Crystal  Symmetry  Case  Method  Remark  Result
Ga3AlP4  P-43m  Cu on Ga's site, an ordered alloy  r2SCAN  this charge state isn't settled  Q_Bader(Cu), q = 0 0.38 e
AlInP2  No. 115  copper in an interstitial position (Cu(i))  r2SCAN  -  Q_Bader(Cu), q = +1 0.29 e
AlAs8Ga7  No. 216  copper in an interstitial position (Cu(i)), atomically ordered alloy  r2SCAN  -  Q_Bader(Cu), q = +1 0.28 e